GaAl5N6 (P3m1), C substituting for N (site 5 of 6), 16.7% C
functional: DFT-HSE06
calculated HOMO-LUMO energy gap ΔEHL: 0.000 eV

orthorhombic GeSi₁₁ (Fmm2)
functional: GFN1-xTB (tight binding)
calculated HOMO-LUMO energy gap ΔEHL: 0.138 eV

triclinic Ni₃PdTiZrHfAs₄ (P1), point defect P_As (5-fold site), 1/12 substitution
functional: DFT-HSE06
calculated HOMO-LUMO energy gap ΔEHL: 0.000 eV

monoclinic ZrPbK₂Te₄ (P2/m)
functional: DFT-PBEsol
calculated HOMO-LUMO energy gap ΔEHL: 0.173 eV
calculated widest DOS gap near the Fermi level EF: 0.238 eV

rhombohedral Ge₂SeTe (R3m), point defect V_Te×, 28-site supercell
functional: evGW0@r2SCAN
calculated HOMO-LUMO energy gap ΔEHL: 0.046 eV

Pd2Te3Se (P21), neutral Pd vacancy (next to 1 Se and 5 Te), 24-atom cell
functional: DFT-HSE06
calculated HOMO-LUMO energy gap ΔEHL: 0.000 eV

P2Se (P21/m)
functional: rVV10
calculated HOMO-LUMO energy gap ΔEHL: 0.000 eV

Sr2HgPBi (P-1), As substituting for Bi, 1 in 6
functional: r2SCAN+D3(BJ)
calculated HOMO-LUMO energy gap ΔEHL: 0.088 eV

monoclinic Bi₃SbSeTe₅ (Cm), point defect V_Bi× (site 1 of 3), 30-site supercell
functional: rVV10
calculated HOMO-LUMO energy gap ΔEHL: 0.000 eV

triclinic Ga₄In₄As₃Sb₅ (P1)
functional: DFT-HSE06
calculated HOMO-LUMO energy gap ΔEHL: 0.190 eV

PtCuPS2 (Cmc21)
functional: DFT (LDA)
calculated HOMO-LUMO energy gap ΔEHL: 0.000 eV

monoclinic Sn₁₁AlGe₁₆Te₂₈ (Cm)
functional: WC
calculated HOMO-LUMO energy gap ΔEHL: 0.000 eV

monoclinic Ga₆NP₂As₃ (Pm)
functional: DFT-HSE06
calculated HOMO-LUMO energy gap ΔEHL: 0.143 eV

monoclinic Ga₅InPAs₅ (P2), point defect O_As (site 3 of 3), 1/10 substitution
functional: r2SCAN+D4
calculated HOMO-LUMO energy gap ΔEHL: 0.000 eV

orthorhombic PtHfGe (Pnma), point defect Hf_Pt×, 24-site supercell
functional: DFT-HSE06
calculated HOMO-LUMO energy gap ΔEHL: 0.000 eV

tetragonal Ag₅AuTe₈ (I-4)
functional: DFT-PBEsol
calculated HOMO-LUMO energy gap ΔEHL: 0.000 eV

orthorhombic HMnNiO₃ (Cmc2₁), point defect V_Ni×, 24-site supercell
functional: r2SCAN0
calculated HOMO-LUMO energy gap ΔEHL: 1.493 eV
net magnetic moment of the simulation cell (spin only): 2 Bohr magnetons
largest single-site spin moment (m_max): 3.756 Bohr magnetons

cinnabar-type mercury selenide (P3₂21), point defect Si_Se, 16.7% Si doping
functional: MS0
calculated HOMO-LUMO energy gap ΔEHL: 0.000 eV

monoclinic Hg₃Cd₃S₅Te (Cm)
functional: vdW-DF2
calculated HOMO-LUMO energy gap ΔEHL: 0.000 eV

In5GaAs4Sb2 (Pmm2), neutral In vacancy (site 4 of 5), 24-atom cell
functional: optPBE-vdW
calculated HOMO-LUMO energy gap ΔEHL: 0.000 eV

triclinic AlGaZnSe₃Te (P1), point defect Sb_Te, 1/5 substitution
functional: DFT-PBEsol
calculated HOMO-LUMO energy gap ΔEHL: 0.102 eV

monoclinic monocalcium aluminate (CaAl₂O₄) (P2₁/m), point defect Rh_Ca, 1/4 substitution
functional: TM
calculated HOMO-LUMO energy gap ΔEHL: 1.594 eV

wurtzite silicon carbide, point defect Re_Si, 1/36 substitution
functional: DFT-HSE06
calculated HOMO-LUMO energy gap ΔEHL: 0.000 eV
net magnetic moment of the simulation cell (spin only): 1 Bohr magnetons
largest single-site spin moment (m_max): 0.888 Bohr magnetons

monoclinic AlGa₃In₄As₈ (Pm), point defect V_Ga× (site 1 of 3), 32-site supercell
functional: DFT-HSE06
calculated HOMO-LUMO energy gap ΔEHL: 0.000 eV

monoclinic Zr₂CuLaN₄ (P2₁/m), point defect Zn_Cu, 1/4 substitution
functional: DFT-r2SCAN
calculated HOMO-LUMO energy gap ΔEHL: 0.000 eV

K2UO4 (I4/mmm), neutral U vacancy, 35-atom cell
functional: DFT-HSE06
calculated HOMO-LUMO energy gap ΔEHL: 0.043 eV
net magnetic moment of the simulation cell (spin only): 6 Bohr magnetons
largest single-site spin moment (m_max): 0.955 Bohr magnetons

Cd2Sn2As3Sb (C2), neutral Sn-on-Sb antisite, 32-atom cell
functional: HISS
remark: doubtful: the moment doesn't fit the electron count, so bands are partly filled on this k-mesh
calculated HOMO-LUMO energy gap ΔEHL: 0.000 eV
net magnetic moment of the simulation cell (spin only): 0.509 Bohr magnetons
largest single-site spin moment (m_max): 0.158 Bohr magnetons

monoclinic AlGa₄Sb₅ (Cm), point defect V_Sb× (site 3 of 5), 30-site supercell
functional: DFT (LDA)
calculated HOMO-LUMO energy gap ΔEHL: 0.000 eV

tetragonal InHg₂AgS₄ (I-42m), point defect Al_Hg, 1/8 substitution
functional: optPBE-vdW
calculated HOMO-LUMO energy gap ΔEHL: 0.000 eV

tetragonal CuSr₂LiO₄ (P4/mmm)
functional: vdW-DF2
calculated HOMO-LUMO energy gap ΔEHL: 0.018 eV

orthorhombic VTiHf₂O₈ (Pmmm), neutral antisite vanadium on the Hf sublattice (site 2 of 2), 36-site supercell
functional: N12-SX
calculated HOMO-LUMO energy gap ΔEHL: 2.025 eV
net magnetic moment of the simulation cell (spin only): 4 Bohr magnetons
largest single-site spin moment (m_max): 0.982 Bohr magnetons

triclinic In₄P₃Sb (P1), point defect Te_Sb, 1/4 substitution
functional: DFT (LDA)
calculated HOMO-LUMO energy gap ΔEHL: 0.000 eV